DFT results

When V_O + N near the interface of a-SiO2 on a-InGaZnO4 (z = 1.3 Å into amorphous InGaZnO4, with z = 0 at interface 1) is calculated with HSE06 (remark: one site in one model; a lower structure may be missing; not checked against measurements), the binding energy of N relative to a free N atom (positive if bound), Fermi level at the CBM of amorphous InGaZnO4 is 4.08 eV.